PET-OMAD-S (machine-learned potential) gives Ge3Sn6C (R3m) an elastic constant C44 of 18.32 GPa, a Poisson's ratio (Hill average) of 0.327, a Vickers hardness (empirical estimate) of 3.141 GPa, a longitudinal speed of sound in a polycrystal of 3.735 km/s, a transverse speed of sound in a polycrystal of 1.893 km/s and an elastic Debye temperature of 210.7 K.
Stillinger-Weber (force field) gives Zn3Hg2STe4 (R3m) an elastic constant C44 of 17.97 GPa, a Poisson's ratio (Hill average) of 0.350, a longitudinal speed of sound in a polycrystal of 3.340 km/s, a transverse speed of sound in a polycrystal of 1.604 km/s and an elastic Debye temperature of 176.3 K.
PET-OMat-S (machine-learned potential) predicts that Co5PtCu (I4mm) has an elastic constant C44 of 133.0 GPa, a Poisson's ratio (Hill average) of 0.284, a longitudinal speed of sound in a polycrystal of 5.177 km/s, a transverse speed of sound in a polycrystal of 2.842 km/s and an elastic Debye temperature of 414.3 K.
MACE-MPA-0 (machine-learned potential) predicts that HgAlN3O6 (R3) has an elastic constant C44 of 4.91 GPa, a Poisson's ratio (Hill average) of 0.297, a longitudinal speed of sound in a polycrystal of 2.332 km/s, a transverse speed of sound in a polycrystal of 1.253 km/s and an elastic Debye temperature of 143.4 K.
PET-OMat-S (machine-learned potential) gives TaIr2Al5 (I4/mmm) an elastic constant C44 of 91.85 GPa, a Poisson's ratio (Hill average) of 0.268, a longitudinal speed of sound in a polycrystal of 5.292 km/s, a transverse speed of sound in a polycrystal of 2.980 km/s and an elastic Debye temperature of 399.1 K.
SevenNet-0 (machine-learned potential) gives Rb4NaH5 (R-3m) an elastic constant C44 of 8.28 GPa, a Poisson's ratio (Hill average) of 0.390, a longitudinal speed of sound in a polycrystal of 2.777 km/s, a transverse speed of sound in a polycrystal of 1.179 km/s and an elastic Debye temperature of 135.6 K.
SevenNet-l3i5 (machine-learned potential) gives Ca3Mg2Cu2As4 (P-3m1) an elastic constant C44 of 30.57 GPa, a Poisson's ratio (Hill average) of 0.263, a longitudinal speed of sound in a polycrystal of 4.932 km/s, a transverse speed of sound in a polycrystal of 2.796 km/s and an elastic Debye temperature of 332.6 K.
PET-OMAD-S (machine-learned potential) predicts that W3Ge4 (I4/mmm) has an elastic constant C44 of 156.9 GPa, a Poisson's ratio (Hill average) of 0.233, a longitudinal speed of sound in a polycrystal of 5.291 km/s, a transverse speed of sound in a polycrystal of 3.123 km/s and an elastic Debye temperature of 418.1 K.
PET-OMAD-S (machine-learned potential) gives Ta5In2C3 (R-3m) an elastic constant C44 of 111.0 GPa, a Poisson's ratio (Hill average) of 0.280, a longitudinal speed of sound in a polycrystal of 4.804 km/s, a transverse speed of sound in a polycrystal of 2.655 km/s and an elastic Debye temperature of 362.0 K.
PET-OMat-S (machine-learned potential) predicts that ThFe2Si2 (I4/mmm) has an elastic constant C44 of 99.57 GPa, a Poisson's ratio (Hill average) of 0.246, a longitudinal speed of sound in a polycrystal of 5.682 km/s, a transverse speed of sound in a polycrystal of 3.297 km/s and an elastic Debye temperature of 435.2 K.
PET-OMat-S (machine-learned potential) gives BeNa2GeS4 (I-4) an elastic constant C44 of 25.44 GPa, a Poisson's ratio (Hill average) of 0.325, a longitudinal speed of sound in a polycrystal of 4.862 km/s, a transverse speed of sound in a polycrystal of 2.477 km/s and an elastic Debye temperature of 298.0 K.
PET-OMat-S (machine-learned potential) predicts that Mo3Ir2Ni (P-6m2) has an elastic constant C44 of 114.4 GPa, a Poisson's ratio (Hill average) of 0.329, a longitudinal speed of sound in a polycrystal of 5.238 km/s, a transverse speed of sound in a polycrystal of 2.644 km/s and an elastic Debye temperature of 361.9 K.
MACE-MPA-0 (machine-learned potential) predicts that ScYAsSb (R3m) has an elastic constant C44 of 54.23 GPa, a Poisson's ratio (Hill average) of 0.246, a longitudinal speed of sound in a polycrystal of 4.806 km/s, a transverse speed of sound in a polycrystal of 2.788 km/s and an elastic Debye temperature of 314.6 K.
HSE06 gives MnAl2HfO6 (R3) (remark: not the ground state) an elastic constant C44 of 90.25 GPa, a largest spin moment on one atom of 4.380 μB, a Poisson's ratio (Hill average) of 0.277, a longitudinal speed of sound in a polycrystal of 7.077 km/s, a transverse speed of sound in a polycrystal of 3.933 km/s and an elastic Debye temperature of 607.3 K.
SevenNet-l3i5 (machine-learned potential) gives Sr2PtO2F2 (I4/mmm) an elastic constant C44 of 32.30 GPa, a Poisson's ratio (Hill average) of 0.304, a longitudinal speed of sound in a polycrystal of 4.764 km/s, a transverse speed of sound in a polycrystal of 2.530 km/s and an elastic Debye temperature of 336.4 K.
SevenNet-l3i5 (machine-learned potential) predicts that PdAu2Sn4 (R-3m) has an elastic constant C44 of 9.13 GPa, a Poisson's ratio (Hill average) of 0.439, a longitudinal speed of sound in a polycrystal of 2.954 km/s, a transverse speed of sound in a polycrystal of 0.972 km/s and an elastic Debye temperature of 114.5 K.